{"compound": "WMo3S8", "space_group": "P-6m2", "system": "+1.5% uniaxial strain along [11-20], other dimensions held", "method": "GFN1-xTB (tight binding)", "calculated Eg^dir [eV]": 0.912}
{"compound": "rutile (titania)", "system": "(001) biaxial strain, ε = +1.5%", "method": "DFT-PBE", "calculated Eg^dir [eV]": 1.867, "lab value": "unstrained TiO2 (rutile, P42/mnm): smallest direct gap 3.2 eV"}